compound; system; method; harmonic vibrational frequency [cm-1]
H-covered Si(001)-2×1; "band of the Si-H stretch of SiH2 bonded to two Si (the lower in wavenumber of 2 such; one mode per cell) at the reacting site before the step H* + H* → H2(g) (with one atom from each of two neighbouring top atoms that aren't dimerised (SiH-H and GeH-H); each site atom also has an outer H), 2.4 nm² cell"; rev-vdW-DF2; 2091